Simulation summary

β-Si3N4 in P63/m, Hf on Si's site next to Hf on Si's site, charge -1, spin 1/2, about C1 symmetry by r2SCAN on HSE06 geometries -> net spin on all the Hf atoms 0.56 electrons, net spin on all the N atoms 0.30 electrons, net spin on all the Si atoms 0.14 electrons
In-Ga-Zn oxide (amorphous, 4:1:1 metal atomic ratio), O atom (bonded to 2 In and 2 Ga; 2.75 Å from the defect) at an O vacancy holding one H (charge +1; as H on metal; the missing O was bonded to 2 In and 1 Ga; nearest metals Ga at 1.7 Å, In at 2.4 Å, In at 2.6 Å, In at 3.3 Å and In at 3.6 Å) by DFT (r2SCAN) (remark: such values missed their lab check; a learned potential made the glass) -> quadrupole coupling C_Q of ¹⁷O -1.19 MHz, field-gradient asymmetry η 0.29
4H-silicon carbide in P6$_3$mc, hexagonal, Be–O complex (Be$_{\mathrm{Si}}$–O$_{\mathrm{C}}$), in its lowest form at each charge by hybrid DFT (HSE06) (remark: not checked against measurements) -> change in formation energy at a hydrostatic volume change of -1.5% (charge 0) -62 meV, change in formation energy at a hydrostatic volume change of +1.5% (charge 0) 54 meV, change in formation energy at -2% biaxial strain in the (001) plane (charge 0) -122 meV, change in formation energy at +2% biaxial strain in the (001) plane (charge 0) 30 meV, change in formation energy at -1% strain under uniaxial stress along [100] in the most favourable orientation (charge 0) -65 meV, change in formation energy at +1% strain under uniaxial stress along [100] in the most favourable orientation (charge 0) -15 meV
substitutional Sb_Si at the coincidence-site interface of C54-structure TiSi$_2$(001) with TiN(111) terminated by N, most stable site, one solute atom per 1.38 nm², matched at 7:19 surface cells, rotated by 4.2°, TiN strained by -3.1% and -3.6%, with a the shortest axis and c the longest by DFT (r2SCAN) (remark: an idealized interface, with no sites tried inside the TiN) -> shortest Sb-Si distance from the solute 2.69 Å, shortest Sb-Ti distance from the solute 2.77 Å, shortest Sb-N distance from the solute 3.33 Å, Bader charge of the Sb solute -0.32 e, Voronoi volume of the Sb solute 19.8 Å³
an extra Rh atom in amorphous In2O3, charge +3, Fermi level at mid-gap, mean over cells' lowest sites by DD-PBE0 on r2SCAN geometries (remark: not checked against measurements; a learned potential made the glass; charge or spin leaves the guest in some cells; an electronic state is unsure) -> solution energy (against a free Rh atom) -7.05 eV
reaction Ir(hfac)(CO)2* → Ir(hfac)(CO)* + CO* on Ir(211) precovered with 7.7 NH per nm², 1.82 nm² cell, hfac: hexafluoroacetylacetonate by harmonic transition-state theory on r2SCAN+rVV10//rev-vdW-DF2 (remark: the same calculation in rev-vdW-DF2 missed its lab check on clean surfaces' barriers; an adsorbed state may be short-lived; it may split as it lands; may be too fast, as any rise to the separated fragments isn't counted) -> log10 of the forward rate constant in s⁻¹ (200 °C) 13.0, log10 of the forward rate constant in s⁻¹ (300 °C) 13.1, log10 of the forward rate constant in s⁻¹ (400 °C) 13.1
reconstructed bare monoclinic HfO$_2$(001) with O then replaced by S at 11.4 per nm², recoil ejection of HfS from the surface, kick along the outward normal to the group HfS as a whole with ligands that it shared with its neighbours, which has 2 Hf-O, 4 Hf-S and 2 S-Hf bonds to the surface and whose Hf lies 1.36 Å below the highest atom, 1.06 nm² cell at 0 K, one trajectory after a recoil of 19.54 eV by r2SCAN molecular dynamics -> magnetic moment within the HfS's atomic spheres (at 301.03 fs) 0.00 μB, magnetic moment within the HfS's atomic spheres (at 349.03 fs) 0.00 μB
In-Ga-Zn oxide (amorphous, 3:1:2 metal atomic ratio), O atom (bonded to 3 In and 1 Zn; 2.79 Å from the defect) at an O vacancy holding two H (charge 0; as two H on metals; the missing O was bonded to 4 In; nearest metals In at 2.1 Å, In at 2.2 Å, In at 2.5 Å, In at 2.5 Å and Ga at 3.6 Å) by HSE06 on r2SCAN geometries (remark: such values missed their lab check; a learned potential made the glass) -> quadrupole coupling C_Q of ¹⁷O 3.70 MHz